Computed values

Task: estimate the DFT (PBEsol) result for PtCu₂Al₃ (P3̄m1, No. 164).
Answer: V/N 13.3 Å^3/atom

Q: What does r2SCAN meta-GGA give for AuHg2GaTe4 (I-42m)?
A: The V/N is 32.7 Å^3/atom.

Q: What does DFT (PBEsol) give for WCrNi (Imma, No. 74) (ε_biax = +1% in the (010) plane)?
A: The mean density of states in a window of roughly ±0.2 eV centred on E_F is 1.139 states/eV per atom, the E(ε) − E(0) is 3.279 meV atom⁻¹ and the mean in-plane stress σ_∥ (positive = tensile) is 4.301 GPa.

Q: What does optB86b-vdW give for Pb2CdSnS4 (R-3m) (remark: doubtful: it includes the strain energy of another functional's geometry)?
A: The formation enthalpy is -0.63 eV per atom.

Task: estimate the DFT (PBEsol) result for Ni₂CoAl₃ (P4/mmm, No. 123).
Answer: V/N 11.6 Å^3/atom

Task: estimate the Stillinger-Weber (force field) result for Cd₂Zn₂SSe₃ (P3m1, No. 156).
Answer: lowest optical-branch frequency at the BZ center (negative for an imaginary mode) 51.88 1/cm

Task: estimate the WC result for Sb2O5 (Cmmm).
Answer: mean density of states in a window of roughly ±0.4 eV centred on E_F 0.187 states/eV per atom

Task: estimate the SevenNet-l3i5+D3(BJ) (machine-learned potential) result for MgCu2F12 (P-4m2) (remark: without LO-TO splitting).
Answer: highest phonon wavenumber at q = 0 (without LO–TO splitting) 601 1/cm

Q: What does HISS give for Fe4ZnGa3 (R-3m) (-2.4% uniaxial strain along [1-100])?
A: The magnetic moment per atom is 1.29 Bohr magnetons per atom.

Q: What does r2SCAN+D3(BJ) give for C12H12Br2Cl2AuN2 (P-1) (+1.2% uniaxial strain along [100])?
A: The longest Cl bond length in the first coordination shell is 1.720 angstrom.

Task: estimate the HSE06+D3 result for C₄H₇BrINS₂ (Cc, No. 9) (uniaxial strain ∥ [100]: -3%).
Answer: calculated E_gap 3.66 eV

Q: What does r2SCAN meta-GGA give for SrMg₂Hg₆ (Immm, No. 71) (ε_biax = +3.6% in the (001) plane)?
A: The longest Hg bond length in the first coordination shell is 4.012 angstrom and the strain along the (001) plane normal is -2.886 %.

Q: What does DFT-LDA give for Zr₂MnS₄ (Fd3̄m, No. 227) ((001)-layered antiferromagnetic order)?
A: The magnetic moment per atom is 0.00 Bohr magnetons per atom.

Task: estimate the HSE06 hybrid DFT result for CdMoF₆ (R3̄, No. 148).
Answer: highest spin magnetic moment among all atomic sites 1.291 μB

Q: What does HSE06 hybrid DFT give for Pb₃Si₅C₆Ge₂ (P3m1, No. 156)?
A: The mean density of states in a window of roughly ±0.4 eV centred on E_F is 0.170 states/eV per atom.

Task: estimate the HSE06 hybrid DFT result for tungsten monophosphide (I4₁md, No. 109).
Answer: mean density of states in a window of roughly ±0.2 eV centred on E_F 0.412 states/eV per atom and average v_F 5.744 10⁵ m/s

Task: estimate the DFT-LDA result for ZnAlNO (Pmc2₁, No. 26) (remark: doubtful: it includes the strain energy of another functional's geometry).
Answer: formation enthalpy -1.90 eV per atom

Task: estimate the r2SCANh result for Cs2NaScCl6 double perovskite (Fm-3m) (on the lattice of Cs2NaTbCl6).
Answer: calculated E_gap 5.25 eV

Q: What does vdW-DF3-opt1 give for Ti3MoCo3Al (P-6m2)?
A: The mean density of states in a window of roughly ±0.2 eV centred on E_F is 1.003 states/eV per atom.

Task: estimate the HSE06 hybrid DFT result for α-cristobalite germanium(IV) oxide.
Answer: effective mass of electrons 0.45 m₀

Task: estimate the DFT (PBEsol) result for Ag₂InBi₃ (Amm2, No. 38) (ε_biax = +1.5% in the (001) plane).
Answer: calculated E_gap 0.00 eV

Q: What does DFT (PBEsol) give for Ni5Cu2Sn (I4/mmm)?
A: The lattice parameter a is 3.690 angstrom, the length of lattice vector c is 13.64 angstrom, the D_calc is 9.643 g cm⁻³ and the average nearest-neighbor distance is 2.477 angstrom.

Q: What does DFT (PBEsol) give for InAg2Sn4 (C2/m)?
A: The K_0 is 60 GPa.

Task: estimate the DFT (PBEsol) result for MgCdCu₄O₆ (Pmm2, No. 25).
Answer: calculated E_gap 0.00 eV

Q: What does DFT (PBEsol) give for Fe5Co3 (I4/mmm)?
A: The formation enthalpy is -0.03 eV per atom.

Q: What does DFT (PBEsol) give for Nb2Fe2In (P4/mbm)?
A: The formation enthalpy is -0.04 eV per atom.

Q: What does r2SCAN+SOC give for Zr₂Co₃Ni (R3̄m, No. 166) (ε_biax = -0.75% in the (101̄0) plane)?
A: The calculated E_gap is 0.00 eV.

Task: estimate the DFT (PBEsol) result for In₂Ga₂BSb₅ (R3m, No. 160).
Answer: mean density of states in a window of roughly ±0.2 eV centred on E_F 0.097 states/eV per atom

Task: estimate the PET-MAD-S 1.6 (machine-learned potential) result for chromium gallium carbide MAX phase (ε_biax = -1% in the (0001) plane).
Answer: E(ε) − E(0) 2.753 meV atom⁻¹ and mean in-plane stress σ_∥ (positive = tensile) -4.022 GPa

Task: estimate the r2SCAN meta-GGA result for Mg₂Ge₃ (C2/m, No. 12).
Answer: formation enthalpy 0.10 eV per atom

Q: What does DFT (PBEsol) give for Fe4O5 (I4/m)?
A: The mean density of states in a window of roughly ±0.2 eV centred on E_F is 0.848 states/eV per atom, the degree of spin polarisation around E_F is -8.58 % and the highest spin magnetic moment among all atomic sites is 3.624 μB.

Q: What does DFT (PBEsol) give for NpPt₂ (Fd3̄m, No. 227)?
A: The magnetic moment per atom is 1.31 Bohr magnetons per atom.